PBE predicts that a SrZrO2(11-20) slab [R3m] (t_film = 5.4 Å) has a VBM depth below vacuum of 1.8 eV.
Experimentally, SnS (Pnma) has an ionisation energy of 4.71 eV (single crystal, 300 K, XPS). LDA gives a SnS(110) slab [Pnma] (t_film = 9.4 Å) a VBM depth below vacuum of 5.3 eV.